First-principles data

| compound | symmetry | functional | ⟨d_NN⟩ (P site, 4-fold coordination) [Å] |
|---|---|---|---|
| AlGa2PSe3 | Cm | HSE06 | 2.380 |
| In2Al3P2Sb3 | Cm | r2SCAN | 2.507 |
| Zn2Si2P3Sb | C2 | PBEsol | 2.322 |
| GaPO4 | C2/m | r2SCAN | 1.626 |
| GaIn3P2Sb2 | Pm | PBEsol | 2.565 |